DFT results

Compound & System & Theory & Remark & Thermodynamic energy threshold E$_{thr}$ at 0 K [eV] \\
\hline
the gas-phase ion-pair formation e⁻ + CH3CO → CMe⁺ + O⁻ + e⁻ & parent molecule: acetyl radical & CCSD(T)//ωB97X-D3(BJ) & not checked against measurements & 14.80 \\
gas-phase electron-impact dissociative ionization e + SiH(OH)$_{2}$ → Si(OH)$_{2}$⁺ + H + 2e & - & B2GP-PLYP-D3(BJ)//ωB97X-D3(BJ) & not checked against measurements & 10.70 \\